Calculated properties

Within RPBE on r2SCAN geometries, an excess Ga atom in non-crystalline Pd₈₀Si₂₀ (starting positions at the largest voids, after relaxation, mean over sites) (remark: the same calculation in r2SCAN missed its lab check; a learned potential made the glass; other atoms move most in some hops; single hops understate the barrier to diffusion) is found to have a lowest single-hop migration barrier of 0.75 eV.
Within r²SCAN, an O atom (bonded to 3 Ga; 3.20 Å from the defect) at an O vacancy (charge +2; the missing O was bonded to 1 In, 1 Ga and 1 Zn; nearest metals Zn at 2.2 Å, In at 2.4 Å, Ga at 2.7 Å, Ga at 3.2 Å and Ga at 3.8 Å) in a-In–Ga–Zn–O with cation ratio In:Ga:Zn = 1:4:1 (remark: such values missed their lab check; a learned potential made the glass) is found to have a ¹⁷O QCC (C_Q) of 6.15 MHz and a quadrupolar asymmetry of 0.12.
A Ca–Ca defect pair (Ca(Y)–Ca(Y)) in cubic yttrium sesquioxide (charge -1, spin 1/2, on the Y site with 6 O at a mean 2.28 Å and the Y site with 6 O at a mean 2.28 Å, about C1 symmetry, nucleus: O with 3 Y at 2.25 to 2.28 Å and 1 Ca at 2.31 Å, 2.93 Å from the atom with the most spin) was studied in PBEsol on HSE06 geometries (remark: this charge is never the stable one), where its ¹⁷O isotropic hyperfine coupling constant equals -5.13 MHz, its A_dip(¹⁷O) (A∥ = A_iso + 2A_dip) equals -14.0 MHz, its ¹⁷O NQCC equals -1.32 MHz and its ∫(ρ↑ − ρ↓) dV over the atom's Voronoi cell equals 0.093 electrons.
An O atom (bonded to C, and to Hf of the surface; accepting an H bond from O) of intact adsorbed HCHO on amorphous HfO2 with 6.7 OH per nm² (coverage 0.84 per nm²) was studied in HSE06 ΔSCF on r2SCAN+rVV10 geometries (remark: not checked against measurements; one small patch, and a learned potential made the glass; at best metastable, as a reacted form is lower; a bond of the surface opens), where its O 1s BE shift (reference: O attached to C in HCHO vapor) equals -3.34 eV.
a single Zr adatom on bare MgO(100) was studied in r2SCAN+rVV10 (remark: this method missed its lab check on barriers; assumes that the spin changes freely along the path; functionals disagree on its spin), where its activation energy for adatom hopping along the easiest direction equals 0.651 eV.
Zn_2 cluster on bare TiSi₂(001) with the C54 (Strukturbericht) structure (most stable structure found, including reactions with the surface) was studied in r2SCAN+rVV10 (remark: this method missed its lab check; it reacts with the surface, and a lower structure may well be missing; the thin slab distorts; the surface is metastable, as it has a lower form), where its formation energy per atom with respect to bulk metal equals 0.10 eV and its average binding energy per atom of the supported cluster, free-atom reference (positive = bound) equals 1.59 eV.
The reaction Se-Se + CH3OH → Se-OCH3 + H-Se of one molecule with one Se-Se bond in GeSe₂ in the amorphous state (at one 2.31 Å bond picked for a low product, with the attacked Se bonded to 1 Se and 1 Ge, and the leaving Se to 1 Se and 1 Ge at an angle of 108° to the bond) was studied in r2SCAN+rVV10 (remark: a learned potential made the glass; the highest of 2 saddles), where its ZPE correction to the barrier measured from the separated reactants (free gas and empty glass) equals -0.08 eV.
The band of the bend of CH bonded to two C and Zr (mixed with the C-C stretch of CH bonded to two C and Zr; the 4th highest in wavenumber of 6 such; 2 modes per cell) at the reacting site after the step O-SiMe3* + ZrCp(NMe2)3 → O-Zr(C5H5)(NMe2)2* + SiMe3(NMe2) (earlier: SiMe3(NMe2) binds at O-H and loses NMe2 as HNMe2) on (101) surface of α-cristobalite SiO₂ with 4.9 Q³ silanols/nm² (1.6 nm² surface cell) was studied in rev-vdW-DF2 (remark: such values missed their lab check in r2SCAN+rVV10; the product may have lower forms), where its intensity-weighted band center in the harmonic approximation equals 1019 cm⁻¹.